HSE06 gives interstitial Ru in ceria (CeO2) (space group Fm-3m) a charge-state transition level (+4/+3) referenced to the VBM of 2.09 eV, a charge-state transition level (+4/+3) under the CBM of 1.42 eV, a charge-state transition level (+3/+2) referenced to the VBM of 2.22 eV and a charge-state transition level (+3/+2) under the CBM of 1.29 eV.
HSE06 predicts that a dysprosium-on-barium substitution in rhombohedral BaZrO3 (barium zirconium oxide) (space group R-3c) (remark: further charges may be stable; 4f levels left out) has a charge-state transition level (+1/0) referenced to the VBM of 4.70 eV and a donor ionization energy (+1/0) of 0.00 eV.
HSE06 predicts that a sulfur antisite on the germanium site in triclinic ordered GeSe0.25S0.75 (space group P-1) (site multiplicity 2, Wyckoff letter i, coordinates 0.24, 0.86, 0.37) has a charge-state transition level (0/-2) referenced to the VBM of 0.70 eV and a charge-state transition level (0/-2) under the CBM of 0.94 eV.
r2SCAN with HSE06 band edges predicts that a selenium-on-antimony substitution in half-Heusler PtTmSb (remark: 4f levels left out) has a charge-state transition level (+1/0) referenced to the VBM of 0.61 eV and a donor ionization energy (+1/0) of 0.00 eV.
HSE06 predicts that a silicon interstitial in triclinic BaSi7P10 (space group P1) (remark: further charges may be stable) has a charge-state transition level (+2/+1) referenced to the VBM of 1.27 eV, a charge-state transition level (+2/+1) under the CBM of 0.11 eV, a charge-state transition level (+1/0) referenced to the VBM of 1.35 eV and a donor ionization energy (+1/0) of 0.03 eV.
r2SCAN+rVV10 with HSE06 band edges gives a niobium-on-vanadium substitution in monoclinic V2O5 (vanadium oxide) (space group C2/m) a charge-state transition level (+2/0) referenced to the VBM of 0.74 eV and a charge-state transition level (+2/0) under the CBM of 2.40 eV.
HSE06 predicts that a vacant bromine site in orthorhombic NbBi4O8Br (space group Pbcn) (remark: By its imaginary polar vibration the perfect crystal would distort at 0 K, and these numbers are for the undistorted form) has a charge-state transition level (+1/0) referenced to the VBM of 2.79 eV and a donor ionization energy (+1/0) of 0.00 eV.
r2SCAN+rVV10 with HSE06 band edges gives C on P's site in Ba3SnP3 (space group P21/c) (site 4e at 0.17 0.13 0.43) an acceptor ionization energy (0/-1) of 0.33 eV and a charge-state transition level (0/-1) under the CBM of 1.04 eV.